Computed values

At the PBEsol level, the (100) surface of Ti₅IrGa₂ [I4/mmm] (thickness t = 11.3 Å) shows a density of states within about 0.2 eV of the Fermi energy of 1.066 states/eV per atom.